DFT results

formula & space group & system & functional & remark & result \\
\hline
adsorbate-free Mo(110) & - & surface Mo atom (bonded to 10 Mo, and to N of the adsorbate; 0.1 Å above the adsorbate-free surface's top heavy atom) beside intact adsorbed HNEtMe, coverage 0.89 per nm² & r2SCAN on r2SCAN+rVV10 geometries & - & ground-state partial charge on Mo from Bader analysis 0.20 e; Bader charge on Mo in the core-hole state, including the charge of the hole -0.24 e \\
2H-MoS$_2$ & P6$_3$/mmc & (O$_\text{S}$ + W$_\text{Mo}$) complex, 2H polytype, at the measured lattice, charge 0, atom: Mo with 1 O at 2.08 Å and 5 S at 2.39 to 2.41 Å, 2.1 Å from the defect & r2SCAN & - & ground-state q$_{Bader}$(Mo) 1.38 e; Bader charge difference Δq of Mo (defective minus pristine crystal) 0.12 e \\
rhodium silicide RhSi & Pnma & Mo$_\text{Si}$ & r2SCAN & - & Bader charge on Mo 1.00 e; magnetic moment on the Mo atom 0 μ_B; relaxation volume 7.1 Å3; minimum Mo-Rh distance 2.41 Å; minimum Mo-Si distance 2.68 Å \\
an extra Mo atom in amorphous Sc2O3 & - & charge 0, mean over cells & r2SCAN & a learned potential made the glass & Bader charge of molybdenum (Mo) at the beginning of the diffusion hop 0.72 e; N↑ − N↓ in the initial state of migration 1 μ_B; Mo nearest-neighbor distance before migration 2.09 Å; host strain energy at the start of the migration path 3.23 eV \\